At the r²SCAN level, Alᵢ migration in niobium diboride [P6/mmm] shows a magnetic moment of Al (in the lowest state) of 0 μB, a relaxation volume (in the lowest state) of 21.0 Å³, a shortest Al-B distance (in the lowest state) of 2.00 Å and a shortest Al-Nb distance (in the lowest state) of 2.60 Å.